Calculated properties

Crystal & Symmetry & Method & Remark & ΔH$_{mix}$ relative to ScAuSn (P$\bar{6}$2m) and ScAuZn (P$\bar{6}$2m) [meV/atom] \\
\hline
orthorhombic Sc$_3$Au$_3$ZnSn$_2$ & Amm2 & AM05 & doubtful: it includes the strain energy of another functional's geometry & -39.51 \\